{"formula": "Zr2VSi2", "sg": "P4/mbm, #127", "xc": "r2SCAN", "quadrupole coupling size (V) [MHz]": 1.40, "highest NQR line (V) [MHz]": 0.288, "field gradient Vzz (Si) [×10²¹ V/m²]": 2.18, "field gradient's asymmetry (Si)": 0.36}